DFT (PBE) gives HZO (HfZrO4) [Pmmn, orthorhombic] a mean electron mass of 0.95 electron masses. optB88-vdW predicts that Si2GeO6 [C2, monoclinic] (-0.5% strain applied along the [010] axis) has a mean electron mass of 0.53 electron masses. AM05 gives AlScBN3 [P3m1, trigonal] (remark: doubtful) a mean electron mass of 2.31 electron masses. DFT (PBEsol) gives BaSrZr2O6 [P4/mmm] a mean electron mass of 0.49 electron masses.